[HSE06] monoclinic HfO2 (space group P21/c), Mn on Hf's site, net spin 4 μB at charge +1 and 3 μB at charge 0 (remark: the spin is unsure; the host also self-traps holes; from an extrapolated curve; such barriers missed their lab check, and real ones can be far lower): hole capture barrier E_b (classical, CCD, initial charge state q = 0) = 0.06 eV, hole capture barrier from Marcus theory (initial charge state 0) = 0.07 eV